Computed values

Within r2SCAN, RbOCN in Ima2 is found to have a density of 2.91 g cm⁻³, a signed distance to the hull of all other phases (positive above) of 29 meV atom⁻¹ and an atomisation energy per atom of 5.08 eV atom⁻¹.
Within r2SCAN+rVV10, SnZnSbP in I2$_{1}$2$_{1}$2$_{1}$ is found to have a bulk elastic modulus of 60 GPa.
Within r2SCAN, Mn$_{3}$Hf in P3m1 is found to have an elongation ratio of the Wulff shape of 1.07, an equilibrium crystal shape (ECS) flatness of 1, a proportion of the equilibrium particle surface occupied by the dominant facet type of 37 %, a Wulff-averaged surface energy of 2.011 J m⁻², an energy of formation of a 5 nm nanocrystal of 0.133 eV atom⁻¹ and a sphericity of the Wulff shape of 0.97.
IrY$_{2}$O$_{6}$ in P2$_{1}$/c was studied in r2SCAN, where its bulk elastic modulus equals 68 GPa.
Ta$_{4}$Mg$_{5}$O$_{15}$ in P-3c1 was studied in r2SCAN, where its density equals 6.76 g cm⁻³, its signed distance to the hull of all other phases (positive above) equals 200 meV atom⁻¹ and its atomisation energy per atom equals 6.37 eV atom⁻¹.
InGaO2 in R-3m was studied in HSE06, where its density equals 7.13 g cm⁻³ and its signed distance to the hull of all other phases (positive above) equals 82 meV atom⁻¹.
Within r2SCANh, Al$_{15}$Cu$_{16}$SbSe$_{16}$S$_{16}$ in C2 is found to have an average volume per atom of 20.2 Å³/atom.
Within r2SCAN, TlPd$_{7}$Sm$_{8}$Sb$_{16}$ in I-4m2 is found to have an E$_{f}$ of -0.86 eV atom⁻¹.
Within r2SCAN, the (010) surface of RbCu2VS4 in Ama2 is found to have an ionization potential of 4.34 eV.
ordered Mg$_{0.2}$Zn$_{0.8}$S in I-4 was studied in r2SCAN+rVV10, where its E$_{f}$ equals -1.10 eV atom⁻¹.
Within r2SCAN, the (310) ReNb$_{8}$ surface in I4/mmm is found to have a surface energy of 2.60 J m⁻².
Sc3SnN2 in P63/mmc was studied in r2SCAN, where its elongation ratio of the Wulff shape equals 1.45, its equilibrium crystal shape (ECS) flatness equals 1, its proportion of the equilibrium particle surface occupied by the dominant facet type equals 35 %, its Wulff-averaged surface energy equals 1.54 J m⁻², its energy of formation of a 5 nm nanocrystal equals -1.493 eV atom⁻¹ and its sphericity of the Wulff shape equals 0.93.